Task: estimate the PBEsol result for CsGeH3 in R3m.
Answer: bulk modulus 12 GPa

Q: What does optPBE-vdW give for ZrPSe in Immm?
A: The E_f is -1.2 eV atom⁻¹.

Task: estimate the PBEsol result for KIBr2 in P63/mmc.
Answer: static εr 6

Task: estimate the LDA result for hexagonal SnInTi4C2 in P-6m2, No. 187.
Answer: density of states within about 0.2 eV of the Fermi energy 0.383 states/eV per atom